DFT results

When a N substitutional on O (N_O) in tetragonal tin monoxide (charge -1, S4 but nearly D2d symmetry) is calculated with RPBE at r2SCAN's lattice, the mean distance from N to 4 Sn neighbours (for the defect's N) is 2.188 Å.

When an O atom (neighbours Zn at 1.97 Å (which has 5 O), Ga at 1.97 Å (4 O), In at 2.19 Å (3 O), In at 2.22 Å (6 O); 3.6 Å from the defect) at an O vacancy (charge 0; the missing O was bonded to 3 In; nearest metals In at 1.5 Å, In at 2.3 Å, In at 2.8 Å, In at 3.8 Å and In at 3.9 Å) in amorphous In-Ga-Zn-O (In:Ga:Zn = 4:1:1) is calculated with LAK on r2SCAN geometries (remark: such values missed their lab check; a learned potential made the glass; includes a lasting rearrangement of the glass), the quadrupole coupling C_Q of ¹⁷O is 2.04 MHz and the field-gradient asymmetry η is 0.81.

When the reaction O-H* + InMe3 → O-InMe2* + CH4 (first ligand exchange) on Ge(100)-(2×1), with one OH and one H on each dimer, and every OH on the same side of the row (1.28 nm² cell) is calculated with transition-state theory on HSE06-D3(BJ)//r2SCAN+rVV10 (remark: r2SCAN+rVV10 missed its lab check on barriers), the log10 of the rate constant of crossing the barrier in s⁻¹ (from the adsorbed state, 300 °C) is 6.5 and the log10 of the rate constant of crossing the barrier in s⁻¹ (from the adsorbed state, 400 °C) is 7.5.

When a Fe substitutional on Ge (Fe_Ge) in rutile germanium dioxide (charge 0, spin 1, about D2h symmetry, nucleus: O with 3 Ge at 1.87 to 1.93 Å, 4.31 Å from the atom with the most spin, mean of 2 alike) is calculated with PBEsol on HSE06 geometries, the isotropic ¹⁷O hyperfine coupling a is 0.28 MHz, the axial ¹⁷O hyperfine coupling b (A∥ = a + 2b) is 0.29 MHz, the quadrupole coupling eQVzz/h of ¹⁷O is 7.97 MHz and the net spin on the atom (in its Voronoi cell) is -0.002 electrons.